First-principles data

r²SCAN run on Pt₂CuGe in #123 finished: resistivity times mean free path along worst axis = 16.1 ×10⁻¹⁶ Ω m²
r²SCAN run on Sc₃Pd₂In₃ in #189 finished: resistivity times mean free path along worst axis = 25.0 ×10⁻¹⁶ Ω m²
r²SCAN run on Sr₂ScZn₃Sn₄ in #115 finished: resistivity times mean free path along worst axis = 100 ×10⁻¹⁶ Ω m²
r²SCAN run on VMnAs₂ in #164 finished: resistivity times mean free path along worst axis = 33.3 ×10⁻¹⁶ Ω m², spin polarisation of current = 23 %
r²SCAN run on MgZn₃Al₃ in #176 finished: resistivity times mean free path along worst axis = 10.0 ×10⁻¹⁶ Ω m²
r²SCAN run on Cu₆AuGe₂ in #189 finished: resistivity times mean free path along worst axis = 13.6 ×10⁻¹⁶ Ω m²
r²SCAN run on Mg3ZnAl12 in P4/mmm finished: resistivity times mean free path along worst axis = 9.22 ×10⁻¹⁶ Ω m²
r²SCAN run on TaMnP in P-62m finished: resistivity times mean free path along worst axis = 27.4 ×10⁻¹⁶ Ω m², spin polarisation of current = 5 %
r2SCAN+rVV10 run on BiSn₃Te₄ in #166 finished: resistivity times mean free path along worst axis = 31.2 ×10⁻¹⁶ Ω m²
r2SCAN+rVV10 run on La₂AuSb₄ in #115 finished: resistivity times mean free path along worst axis = 93.9 ×10⁻¹⁶ Ω m²
r²SCAN run on Ba₂Mg₆Zn₃ in #189 finished: resistivity times mean free path along worst axis = 25.1 ×10⁻¹⁶ Ω m²
r²SCAN run on Ca₃CuAg₃ in #12 finished: resistivity times mean free path along worst axis = 24.3 ×10⁻¹⁶ Ω m²
r²SCAN run on Nb₂Se₃ in #12 finished: resistivity times mean free path along worst axis = 84.8 ×10⁻¹⁶ Ω m², spin polarisation of current = 4 %
r²SCAN run on Ti4CAs2 in Pbam finished: resistivity times mean free path along worst axis = 38.0 ×10⁻¹⁶ Ω m², spin polarisation of current = 29 %
r²SCAN run on Y3Au4Ge4 in Immm finished: resistivity times mean free path along worst axis = 66.6 ×10⁻¹⁶ Ω m²
r²SCAN run on La3Pt4Ga4 in Immm finished: resistivity times mean free path along worst axis = 25.1 ×10⁻¹⁶ Ω m²
r²SCAN run on Y3Rh9Si2Sb3 in P-62m finished: resistivity times mean free path along worst axis = 62.9 ×10⁻¹⁶ Ω m²
r²SCAN run on Co₃Ni₁₂Ga in #123 finished: resistivity times mean free path along worst axis = 13.4 ×10⁻¹⁶ Ω m², spin polarisation of current = 56 %
r²SCAN run on PtSn₂ in #58 finished: resistivity times mean free path along worst axis = 12.4 ×10⁻¹⁶ Ω m²
r2SCAN+rVV10 run on Ag₂GaTe₃ in #9 finished: resistivity times mean free path along worst axis = 47.6 ×10⁻¹⁶ Ω m²
r²SCAN run on CaMg₂Al₂ in #139 finished: resistivity times mean free path along worst axis = 26.5 ×10⁻¹⁶ Ω m²
r²SCAN run on Y₂Pt₅Ga₄ in #69 finished: resistivity times mean free path along worst axis = 34.6 ×10⁻¹⁶ Ω m²
r²SCAN run on Y₂Pd₁₂Sn₇ in #147 finished: resistivity times mean free path along worst axis = 29.9 ×10⁻¹⁶ Ω m²
r2SCAN+rVV10 run on MnTa2NbS8 in Pmm2 finished: resistivity times mean free path along worst axis = 471 ×10⁻¹⁶ Ω m²